Simulation summary

With r2SCAN meta-GGA, we obtain for MgInAlS4 (I-4) a κ_ph anisotropy (most conductive over least conductive direction) at room temperature in r2SCAN of 1.3, a minimum over directions of the r2SCAN lattice thermal conductivity (LTC) at room temperature of 7.24 W/m-K, a phonon thermal conductivity κ_ph in the direction where it is highest, from the Boltzmann equation with r2SCAN at room temperature of 9.40 W/m-K, a r2SCAN BTE mean free path Λ_50 at 50% thermal conductivity accumulation at room temperature of 120.1 nm and an isotopically pure average lattice thermal conductivity at room temperature (r2SCAN, BTE) of 8.00 W/m-K.
With r2SCAN meta-GGA, we obtain for LiP4 (C2/m) (temperature: 300) a κ_ph anisotropy (most conductive over least conductive direction) at room temperature in r2SCAN of 10.4, a coherence fraction κ_C/(κ_P + κ_C) at room temperature from r2SCAN BTE calculations of 10 % and a Γ_4ph/Γ_total of heat-carrying phonons at room temperature (r2SCAN, BTE) of 28 %.
With r2SCAN meta-GGA, we obtain for SrGeTeO6 (P312) a κ_ph anisotropy (most conductive over least conductive direction) at room temperature in r2SCAN of 2.2, a minimum over directions of the r2SCAN lattice thermal conductivity (LTC) at room temperature of 5.70 W/m-K, an average phonon broadening relative to mode frequency at room temperature from the BTE with the r2SCAN functional of 1.1 %, a phonon thermal conductivity κ_ph in the direction where it is highest, from the Boltzmann equation with r2SCAN at room temperature of 12.34 W/m-K, a r2SCAN BTE mean free path Λ_50 at 50% thermal conductivity accumulation at room temperature of 35.1 nm and an isotopically pure average lattice thermal conductivity at room temperature (r2SCAN, BTE) of 10.31 W/m-K.
Calculations on CaB2C2 (I4/mcm) with r2SCAN meta-GGA yield a κ_ph anisotropy (most conductive over least conductive direction) at room temperature in r2SCAN of 3.2, a minimum over directions of the r2SCAN lattice thermal conductivity (LTC) at room temperature of 14.26 W/m-K, an average phonon broadening relative to mode frequency at room temperature from the BTE with the r2SCAN functional of 0.5 %, a phonon thermal conductivity κ_ph in the direction where it is highest, from the Boltzmann equation with r2SCAN at room temperature of 45.28 W/m-K, a r2SCAN BTE mean free path Λ_50 at 50% thermal conductivity accumulation at room temperature of 27.2 nm and an isotopically pure average lattice thermal conductivity at room temperature (r2SCAN, BTE) of 39.08 W/m-K.